Relaxed structures from a DFT study of Cl on C's site in SiC (P63mc); 4H polytype, hexagonal (h) C site, neutral

They can include metastable forms, forms that only their symmetry keeps from distorting, and reference structures, such as a clean host or a free molecule. Many lattices were held, and may come from another functional.

A supercell with the defect (35 C, 1 Cl and 36 Si atoms, net moment 1 μB), relaxed in r2SCAN:
72
Lattice="9.228 0 0 4.614 7.9917 0 0 0 10.0714" pbc="T T T"
Si 12.297 5.33 -0.001
Si 7.696 7.987 0.003
Si 9.23 1.774 1.914
C 1.589 2.685 1.875
C 4.618 2.661 1.884
C 7.647 2.687 1.86
C 6.155 5.324 1.884
C 9.236 5.324 1.88
C 12.3 5.328 1.879
C 4.62 7.935 1.875
C 7.69 7.99 1.899
C 10.772 7.984 1.88
Si 3.093 1.777 2.524
Si 6.151 1.769 2.506
Si 4.61 4.44 2.505
Si 7.694 4.442 2.506
Si 10.773 4.441 2.504
Si 6.158 7.086 2.524
Si 9.234 7.099 2.516
Si 12.305 7.094 2.504
C 6.137 1.722 4.372
C 3.114 1.769 4.42
Cl 9.22 1.779 4.415
C 10.768 4.446 4.411
C 4.574 4.461 4.381
C 7.728 4.48 4.372
C 6.176 7.072 4.419
C 9.24 7.096 4.407
C 12.299 7.097 4.411
Si 6.146 0.001 5.04
Si 3.079 5.325 5.038
Si 9.223 5.33 5.04
Si 7.707 7.98 5.045
Si 4.699 2.718 5.084
Si 1.805 2.791 5.14
Si 6.147 5.225 5.084
Si 4.636 7.694 5.14
Si 7.117 2.993 5.285
C 6.149 0 6.917
C 1.55 2.668 6.942
C 3.077 5.326 6.925
C 9.226 5.328 6.917
C 4.615 7.977 6.942
C 7.702 7.983 6.919
C 4.579 2.646 6.963
C 7.715 2.648 6.991
C 6.149 5.365 6.963
Si 6.13 3.563 7.512
Si 1.562 0.872 7.551
Si 4.608 0.887 7.567
Si 7.682 0.883 7.554
Si 3.092 3.556 7.592
Si 9.227 3.56 7.554
Si 4.617 6.197 7.592
Si 7.687 6.219 7.567
Si 10.763 6.216 7.552
C 1.557 0.876 9.426
C 7.676 0.874 9.43
C 6.137 3.559 9.431
C 9.231 3.57 9.43
C 10.765 6.215 9.438
C 4.616 0.883 9.457
C 3.076 3.557 9.456
C 4.607 6.21 9.456
C 7.693 6.215 9.456
Si 9.228 0.01 10.047
Si 7.683 2.667 10.028
Si 10.756 2.657 10.047
Si 4.62 2.668 10.068
Si 6.15 5.318 10.068
Si 9.232 5.33 10.064
Si 10.766 7.985 10.064

A supercell with the defect (127 C, 1 Cl and 128 Si atoms, net moment 1 μB), relaxed in r2SCAN:
256
Lattice="12.304 0 0 6.152 10.6556 0 0 0 20.1428" pbc="T T T"
Si 6.153 0 -0.001
Si 10.766 7.988 -0.001
C 6.154 0 1.889
Si 12.304 1.774 1.908
C 1.588 2.688 1.866
C 4.621 2.664 1.884
C 7.689 2.664 1.879
C 10.719 2.689 1.865
C 3.08 5.329 1.882
C 6.148 5.329 1.871
C 9.227 5.325 1.879
C 12.309 5.325 1.878
C 4.614 7.986 1.882
C 7.693 7.984 1.883
C 10.766 7.988 1.889
C 13.843 7.99 1.885
C 6.155 10.597 1.867
C 9.228 10.654 1.891
C 15.384 10.651 1.878
Si 3.092 1.778 2.507
Si 6.16 1.779 2.524
Si 9.221 1.772 2.513
Si 4.619 4.441 2.512
Si 7.683 4.442 2.51
Si 10.767 4.447 2.513
Si 13.851 4.447 2.505
Si 6.153 7.099 2.51
Si 9.231 7.094 2.523
Si 12.307 7.102 2.516
Si 15.381 7.103 2.508
Si 7.696 9.752 2.506
Si 10.773 9.764 2.519
Si 13.845 9.767 2.517
Si 16.916 9.757 2.503
C 9.195 1.732 4.382
C 3.111 1.766 4.412
C 6.164 1.782 4.418
Cl 12.307 1.783 4.416
C 4.615 4.443 4.412
C 7.654 4.46 4.387
C 10.794 4.489 4.385
C 13.855 4.46 4.413
C 6.152 7.106 4.411
C 9.233 7.089 4.416
C 12.312 7.103 4.412
C 15.378 7.108 4.408
C 7.714 9.744 4.414
C 10.774 9.765 4.414
C 13.848 9.765 4.412
C 16.912 9.753 4.412
Si 6.16 0.008 5.038
Si 9.219 0.004 5.045
Si 4.659 2.669 5.044
Si 3.098 5.348 5.045
Si 6.15 5.329 5.036
Si 12.3 5.336 5.046
Si 7.71 7.947 5.043
Si 4.608 7.963 5.043
Si 10.765 7.981 5.038
Si 13.837 7.996 5.039
Si 7.717 2.706 5.073
Si 9.206 5.28 5.076
Si 6.161 10.364 5.142
Si 9.25 10.644 5.051
Si 1.817 2.813 5.152
Si 10.177 3.003 5.293
C 9.227 0.004 6.929
C 4.613 2.668 6.931
C 6.151 5.328 6.931
C 12.303 5.329 6.93
C 15.383 5.335 6.932
C 4.612 7.989 6.93
C 7.687 7.991 6.93
C 10.77 7.993 6.925
C 13.844 7.992 6.925
C 6.156 10.637 6.948
C 9.233 10.653 6.93
C 12.305 10.651 6.925
C 1.556 2.672 6.954
C 7.648 2.65 6.959
C 10.795 2.653 6.997
C 9.222 5.374 6.963
Si 9.201 3.569 7.509
Si 1.551 0.881 7.566
Si 4.624 0.89 7.56
Si 7.675 0.891 7.568
Si 10.76 0.89 7.569
Si 6.144 3.548 7.576
Si 3.102 3.567 7.583
Si 12.301 3.557 7.573
Si 4.616 6.213 7.567
Si 7.689 6.22 7.575
Si 10.757 6.224 7.57
Si 13.841 6.22 7.561
Si 6.152 8.85 7.584
Si 9.232 8.87 7.561
Si 12.303 8.88 7.553
Si 15.375 8.88 7.561
C 1.535 0.887 9.45
C 9.214 3.556 9.445
C 12.301 8.879 9.448
C 4.612 0.888 9.451
C 7.688 0.885 9.458
C 10.763 0.882 9.455
C 3.077 3.553 9.463
C 6.143 3.556 9.464
C 12.305 3.555 9.458
C 4.61 6.216 9.456
C 7.68 6.217 9.463
C 10.766 6.215 9.459
C 13.84 6.215 9.452
C 6.149 8.875 9.462
C 9.225 8.877 9.452
C 15.377 8.878 9.452
Si 6.153 -0.001 10.075
Si 9.225 -0.001 10.078
Si 12.299 0.001 10.079
Si 4.616 2.664 10.083
Si 7.691 2.669 10.074
Si 10.752 2.671 10.064
Si 13.839 2.666 10.079
Si 6.148 5.329 10.085
Si 9.223 5.321 10.073
Si 12.303 5.33 10.08
Si 15.378 5.332 10.081
Si 7.69 7.988 10.083
Si 10.766 7.989 10.076
Si 13.839 7.992 10.073
Si 16.912 7.99 10.081
Si 9.229 10.654 10.075
C 0 0 11.961
C 3.075 0 11.959
C 6.15 0 11.96
C 9.227 0 11.962
C 1.538 2.663 11.961
C 4.613 2.663 11.965
C 7.687 2.664 11.963
C 10.764 2.665 11.956
C 6.15 5.329 11.968
C 9.226 5.33 11.962
C 12.304 5.329 11.964
C 15.379 5.329 11.964
C 7.69 7.993 11.965
C 10.765 7.993 11.96
C 13.841 7.992 11.959
C 16.917 7.992 11.963
Si 3.076 1.776 12.592
Si 6.153 1.776 12.592
Si 9.227 1.779 12.588
Si 12.302 1.779 12.588
Si 4.614 4.441 12.594
Si 7.691 4.44 12.592
Si 10.764 4.441 12.588
Si 13.842 4.441 12.591
Si 6.152 7.105 12.594
Si 9.23 7.104 12.592
Si 12.304 7.106 12.59
Si 15.379 7.106 12.592
Si 7.691 9.769 12.592
Si 10.767 9.768 12.59
Si 13.841 9.769 12.59
Si 16.917 9.769 12.591
C 3.078 1.777 14.481
C 6.153 1.776 14.482
C 9.229 1.778 14.48
C 12.306 1.778 14.479
C 4.616 4.441 14.484
C 7.692 4.442 14.483
C 10.768 4.442 14.48
C 13.844 4.442 14.481
C 6.154 7.106 14.484
C 9.231 7.106 14.482
C 12.306 7.108 14.48
C 15.381 7.106 14.482
C 7.693 9.77 14.481
C 10.769 9.769 14.48
C 13.842 9.769 14.48
C 16.92 9.769 14.481
Si 0.001 0.001 15.102
Si 3.08 -0.001 15.102
Si 6.153 0 15.105
Si 9.227 0 15.1
Si 1.539 2.665 15.102
Si 4.616 2.663 15.104
Si 7.69 2.664 15.103
Si 10.766 2.665 15.101
Si 3.076 5.329 15.104
Si 6.153 5.329 15.106
Si 9.229 5.329 15.103
Si 12.304 5.331 15.1
Si 4.614 7.993 15.103
Si 7.693 7.993 15.104
Si 10.767 7.993 15.105
Si 13.842 7.993 15.105
C 1.54 2.664 16.986
C 4.616 2.662 16.989
C 7.689 2.662 16.988
C 10.765 2.665 16.985
C 3.076 5.329 16.987
C 6.153 5.328 16.991
C 9.229 5.329 16.988
C 12.305 5.333 16.983
C 4.613 7.991 16.987
C 7.693 7.991 16.989
C 10.767 7.992 16.992
C 13.841 7.992 16.991
C 6.153 10.654 16.986
C 9.233 10.653 16.984
C 12.304 10.654 16.992
C 15.377 10.653 16.982
Si 1.544 0.884 17.608
Si 4.615 0.886 17.621
Si 7.689 0.886 17.62
Si 10.76 0.884 17.608
Si 3.08 3.553 17.615
Si 6.152 3.55 17.62
Si 9.224 3.553 17.615
Si 12.304 3.557 17.607
Si 4.613 6.215 17.618
Si 7.69 6.215 17.62
Si 10.766 6.215 17.62
Si 13.842 6.216 17.618
Si 6.152 8.874 17.614
Si 9.229 8.878 17.621
Si 12.304 8.879 17.624
Si 15.379 8.878 17.618
C 1.555 0.876 19.493
C 4.615 0.885 19.517
C 7.687 0.885 19.514
C 10.749 0.876 19.492
C 6.15 3.55 19.512
C 3.081 3.552 19.502
C 9.22 3.552 19.499
C 12.303 3.568 19.491
C 4.611 6.214 19.51
C 7.689 6.213 19.513
C 10.764 6.214 19.514
C 13.843 6.216 19.511
C 6.15 8.871 19.501
C 9.228 8.875 19.517
C 12.302 8.877 19.519
C 15.378 8.874 19.511
Si 12.305 0.006 20.103
Si 4.615 2.664 20.135
Si 7.69 2.664 20.135
Si 10.77 2.66 20.105
Si 13.835 2.658 20.103
Si 3.077 5.325 20.131
Si 6.15 5.327 20.13
Si 9.227 5.323 20.135
Si 12.306 5.331 20.128
Si 4.615 7.99 20.13
Si 7.688 7.989 20.134
Si 13.843 7.99 20.137
Si 15.377 10.65 20.128
Si 9.232 10.651 20.133

A supercell with the defect (35 C, 1 Cl and 36 Si atoms, net moment 1 μB), relaxed in HSE06 with r2SCAN's correction to the forces for the k-mesh:
72
Lattice="9.2062 0 0 4.6031 7.9728 0 0 0 10.0483" pbc="T T T"
Si 7.673 7.968 0.002
C 3.068 0 1.893
Si 9.209 1.773 1.912
C 1.585 2.68 1.869
C 4.605 2.656 1.878
C 7.628 2.682 1.853
C 6.139 5.313 1.878
C 9.213 5.314 1.875
C 12.27 5.317 1.873
C 4.608 7.918 1.869
C 10.746 7.966 1.874
Si 3.088 1.776 2.517
Si 6.138 1.768 2.498
Si 4.601 4.433 2.498
Si 7.678 4.436 2.498
Si 10.749 4.435 2.497
Si 6.146 7.073 2.517
Si 9.214 7.086 2.509
Si 12.277 7.081 2.497
C 6.126 1.726 4.36
C 3.112 1.772 4.408
Cl 9.203 1.784 4.407
C 10.748 4.443 4.399
C 4.57 4.457 4.369
C 7.715 4.477 4.361
C 6.167 7.063 4.407
C 9.223 7.087 4.396
C 12.275 7.089 4.399
Si 6.133 0.006 5.027
Si 3.074 5.318 5.024
Si 9.204 5.323 5.027
Si 7.692 7.966 5.031
Si 4.686 2.714 5.068
Si 1.802 2.79 5.127
Si 6.135 5.222 5.068
Si 4.627 7.682 5.127
Si 7.105 2.99 5.271
C 6.134 0.002 6.9
C 4.568 2.641 6.943
C 1.546 2.663 6.926
C 3.069 5.316 6.907
C 9.204 5.317 6.9
C 6.134 5.353 6.943
C 4.604 7.96 6.926
C 7.683 7.966 6.902
C 7.696 2.644 6.976
Si 1.556 0.87 7.534
Si 4.595 0.884 7.548
Si 7.66 0.88 7.537
Si 6.112 3.554 7.496
Si 9.203 3.551 7.537
Si 7.666 6.203 7.548
Si 10.735 6.201 7.534
Si 3.083 3.548 7.572
Si 4.603 6.181 7.572
C 1.545 0.871 9.405
C 4.598 0.878 9.433
C 7.651 0.869 9.409
C 3.062 3.546 9.432
C 6.114 3.548 9.408
C 9.203 3.556 9.41
C 4.589 6.191 9.432
C 7.667 6.197 9.433
C 10.732 6.196 9.415
Si 9.202 0.006 10.022
Si 4.605 2.661 10.044
Si 7.658 2.661 10.002
Si 10.73 2.652 10.022
Si 6.131 5.306 10.044
Si 9.206 5.317 10.04
Si 12.264 5.317 10.046
Si 10.736 7.965 10.039

A supercell with the defect (35 C, 1 Cl and 36 Si atoms, net moment 1 μB), relaxed in PBEsol with r2SCAN's correction to the forces for the k-mesh:
72
Lattice="9.2371 0 0 4.6185 7.9995 0 0 0 10.0796" pbc="T T T"
Si 7.697 7.993 0.001
C 3.079 0 1.897
Si 9.239 1.778 1.948
C 1.587 2.688 1.874
C 4.62 2.664 1.884
C 7.655 2.691 1.86
C 6.159 5.331 1.883
C 9.243 5.333 1.881
C 12.312 5.333 1.879
C 4.623 7.945 1.872
C 10.781 7.994 1.881
Si 3.096 1.782 2.521
Si 6.157 1.774 2.506
Si 4.618 4.447 2.505
Si 7.703 4.453 2.504
Si 10.785 4.452 2.506
Si 6.166 7.098 2.519
Si 9.245 7.111 2.518
Si 12.318 7.104 2.504
C 6.146 1.737 4.378
C 3.119 1.776 4.418
Cl 9.223 1.796 4.421
C 4.595 4.467 4.387
C 7.738 4.498 4.376
C 10.782 4.463 4.411
C 6.193 7.094 4.415
C 9.254 7.114 4.41
C 12.313 7.113 4.408
Si 6.155 0.006 5.045
Si 3.088 5.336 5.043
Si 9.238 5.345 5.045
Si 7.72 7.995 5.048
Si 4.684 2.712 5.075
Si 1.816 2.81 5.149
Si 6.156 5.265 5.075
Si 4.639 7.691 5.15
Si 7.152 2.99 5.279
C 6.155 0.001 6.923
C 3.079 5.334 6.929
C 9.236 5.334 6.923
C 7.709 7.993 6.923
C 1.551 2.672 6.951
C 4.591 2.652 6.958
C 7.719 2.655 6.996
C 6.159 5.365 6.958
C 4.62 7.989 6.951
Si 6.134 3.566 7.53
Si 1.558 0.874 7.559
Si 4.612 0.886 7.57
Si 7.688 0.882 7.56
Si 3.094 3.56 7.592
Si 9.235 3.563 7.563
Si 4.62 6.2 7.589
Si 7.692 6.223 7.57
Si 10.772 6.22 7.558
C 1.546 0.874 9.437
C 7.676 0.872 9.44
C 6.132 3.558 9.44
C 9.232 3.566 9.442
C 10.768 6.215 9.445
C 4.612 0.88 9.462
C 3.074 3.555 9.461
C 4.603 6.209 9.459
C 7.691 6.216 9.461
Si 7.683 2.67 10.034
Si 9.232 0.001 10.05
Si 4.618 2.666 10.076
Si 10.766 2.661 10.052
Si 6.151 5.325 10.075
Si 9.235 5.334 10.072
Si 12.304 5.333 10.077
Si 10.771 7.991 10.071
